the reaction CHCCH* + O* → CHCC* + OH* on Mo(321) was studied in RPBE//rev-vdW-DF2, where its activation barrier with respect to the separately adsorbed reactants equals 1.33 eV. Within rev-vdW-DF2, the surface reaction of acac ligands with adsorbed CH₃OH to adsorbed Hacac and CH₃O on Ru(10-11) (Hacac: acetylacetone (enol), acac: acetylacetonate) (remark: this method missed its lab check) is found to have an activation barrier with respect to the separately adsorbed reactants of 0.49 eV. Within optB88-vdW//rev-vdW-DF2, the reaction cyclo[C(CH)CHCHCHCH]* + O* → cyclo[C(C)CHCHCHCH]* + OH* on Rh(111) (remark: the same calculation in rev-vdW-DF2 missed its lab check) is found to have an activation barrier with respect to the separately adsorbed reactants of 1.42 eV.